Simulation summary

SiCl2F* dissociation to SiClF* + Cl* on the Ti5Si3(0001) surface exposing both Si and Ti by r2SCAN+rVV10//rev-vdW-DF2 (remark: not checked against measurements; run without spin, with rev-vdW-DF2's change with spin added; the program warned about an electronic state) -> reaction energy relative to isolated adsorbed species, without coadsorbate interactions -1.38 eV
Si-O bond-breaking step in the wet etch of SiF3-OSn(OH)3 (cluster model of Sn silicate) by aqueous F⁻, 3 further explicit waters, etchant at 1 mol/L, associative path by B3LYP-D4/C-PCM (remark: this method missed its lab check; the metal has fewer neighbors than in many solids, so may react far more easily than its film; the metal may hold too few waters; forms with a further bridge, which can be much lower, were left out) -> rise in G at 25 °C evaluated between the same two points as the ωB97M-V barrier 30.1 kJ mol⁻¹
oxygen interstitial close to the amorphous HfO2/amorphous InGaZn4O7 interface, 0.5 Å into the amorphous InGaZn4O7 from interface 1, bonded to 2 O at charge +2, bonded to 2 Hf + 1 Zn at charge -2 by DFT-HSE06 (remark: one site in one model; a metastable level; its depth differs with its charge; this method missed its lab check; includes rebonding) -> mass-weighted displacement ΔQ between charge states +2 and +1 18.8 amu^½ Å
niobium nitride (NbN) in P-6m2, hexagonal, Ge in an interstitial position by DFT-r2SCAN (remark: not checked against measurements; it pushes an atom of N off its site) -> dissolution energy of Ge, referenced to bulk Ge 9.66 eV